crystal  space group  method  density of states within about 0.4 eV of the Fermi level [states/eV per atom]
Au$_{6}$Pd  P4/mmm  HISS  0.212